* an adlayer of atomic F on Ni-terminated δ-Ni2Si(100) (axes b < a < c), 1.05 nm² cell: rev-vdW-DF2 (remark: not checked against measurements; the surface itself rearranges) average formation energy per adsorbate at a coverage of 5.7 nm⁻², relative to gas-phase F2 -3.46 eV, average formation energy per adsorbate at a coverage of 7.6 nm⁻², relative to gas-phase F2 -3.44 eV, average formation energy per adsorbate at a coverage of 9.6 nm⁻², relative to gas-phase F2 -3.33 eV, average formation energy per adsorbate at a coverage of 11.5 nm⁻², relative to gas-phase F2 -3.28 eV
* adlayer of dmap on Ni/Si-terminated NiSi(111), 1.16 nm² cell, dmap: 1-dimethylamino-2-propoxide: rev-vdW-DF2 (remark: not checked against measurements) average formation energy per adsorbate at a coverage of 0.9 nm⁻², relative to gas-phase CH4, H2O, NH3 and H2 2.39 eV, average formation energy per adsorbate at a coverage of 1.7 nm⁻², relative to gas-phase CH4, H2O, NH3 and H2 2.53 eV, average formation energy per adsorbate at a coverage of 2.6 nm⁻², relative to gas-phase CH4, H2O, NH3 and H2 2.72 eV, average formation energy per adsorbate at a coverage of 3.5 nm⁻², relative to gas-phase CH4, H2O, NH3 and H2 3.04 eV, average formation energy per adsorbate at a coverage of 4.3 nm⁻², relative to gas-phase CH4, H2O, NH3 and H2 3.46 eV
* layer of F adatoms on RuSi(110) (CsCl structure, mixed Ru+Si termination), A = 0.97 nm²: RPBE//rev-vdW-DF2 (remark: not checked against measurements; the surface itself rearranges; may be far too high, as forms that rebuild the surface were set aside) average formation energy per adsorbate at a coverage of 16.5 nm⁻², relative to gas-phase F2 -2.91 eV
* adsorbed layer of N,N'-dimethylacetamidinate (Me-amd) ligands on nickel (111), 1.32 nm² cell, Me-amd: N,N'-dimethylacetamidinate: rev-vdW-DF2 (remark: not checked against measurements; a forced packing, past saturation) ΔE_f per adsorbate at θ = 4.5 nm⁻² (ref. CH4(g), NH3(g), H2(g)) 4.34 eV
* layer of adsorbed NH on Si-terminated ZrSi2(021) (lattice parameters c < a < b), A = 0.92 nm²: RPBE//rev-vdW-DF2 (remark: not checked against measurements) adsorbate formation energy averaged over the layer, 1.1 nm⁻², with chemical potentials set by NH3(g) and H2(g) -0.49 eV, adsorbate formation energy averaged over the layer, 4.4 nm⁻², with chemical potentials set by NH3(g) and H2(g) -0.30 eV, adsorbate formation energy averaged over the layer, 6.6 nm⁻², with chemical potentials set by NH3(g) and H2(g) -0.24 eV
* Al-terminated (110) facet of γ-phase TiAl with adsorbed Ti atoms, A = 1.37 nm²: RPBE//rev-vdW-DF2 (remark: not checked against measurements; lies above a mixture of thinner and denser layers in rev-vdW-DF2) adlayer formation energy per adsorbate at 4.4/nm², with bulk Ti as the reference state 0.26 eV, adlayer formation energy per adsorbate at 11.7/nm², with bulk Ti as the reference state 0.16 eV, adlayer formation energy per adsorbate at 13.1/nm², with bulk Ti as the reference state 0.14 eV, adlayer formation energy per adsorbate at 16.1/nm², with bulk Ti as the reference state 0.10 eV
* MeCp* layer on Ir(211), A = 1.82 nm²: optB88-vdW//rev-vdW-DF2 (remark: not checked against measurements) adsorbate formation energy averaged over the layer, 0.5 nm⁻², with chemical potentials set by CH4(g) and H2(g) 3.63 eV, adsorbate formation energy averaged over the layer, 1.1 nm⁻², with chemical potentials set by CH4(g) and H2(g) 3.67 eV, adsorbate formation energy averaged over the layer, 1.6 nm⁻², with chemical potentials set by CH4(g) and H2(g) 3.78 eV, adsorbate formation energy averaged over the layer, 2.2 nm⁻², with chemical potentials set by CH4(g) and H2(g) 3.89 eV, adsorbate formation energy averaged over the layer, 2.7 nm⁻², with chemical potentials set by CH4(g) and H2(g) 4.33 eV, adsorbate formation energy averaged over the layer, 3.3 nm⁻², with chemical potentials set by CH4(g) and H2(g) 4.74 eV
* Si-terminated PtSi(011) bearing a NH adlayer (axes b < a < c), A = 1.58 nm²: optB88-vdW//rev-vdW-DF2 (remark: not checked against measurements; the surface itself rearranges; lies above a mixture of thinner and denser layers in rev-vdW-DF2) adsorbate formation energy averaged over the layer, 5.1 nm⁻², with chemical potentials set by NH3(g) and H2(g) 0.20 eV, adsorbate formation energy averaged over the layer, 10.8 nm⁻², with chemical potentials set by NH3(g) and H2(g) 0.38 eV